Simulation summary

Within optB88-vdW on rev-vdW-DF2 geometries, an ordered monolayer of the amine C6H7N (R-NH2 → RNH2*, R = phenyl) on unfunctionalized MgO(100) (remark: not checked against measurements; a small difference, which magnifies errors) is found to have a differential reaction energy per molecule from 3.25 to 3.79 molecules/nm² (negative = favorable) of -0.9 eV. Within optB88-vdW on rev-vdW-DF2 geometries, an ordered monolayer of the thiol C12H10S (R-SH → RS* + H*, R = biphenyl-4-yl, H* on a surface anion) on bare AlN(10-10) (remark: not checked against measurements; a small difference, which magnifies errors) is found to have a differential reaction energy per molecule from 2.59 to 3.24 molecules/nm² (negative = favorable) of -4.3 eV and a differential reaction energy per molecule from 3.24 to 4.32 molecules/nm² (negative = favorable) of -3.5 eV.